Computed values

Compound  System  Functional  Vertical distance between the top and bottom atoms [angstrom]  Average outward displacement of the defect's nearest neighbors [angstrom]  Largest atomic shift in the host crystal [angstrom]
SnPbSSe  neutral Sn-on-Pb antisite defect (Sn_{Pb}) in a sheet, 36 atoms per supercell  LDA  2.818  -0.042  0.059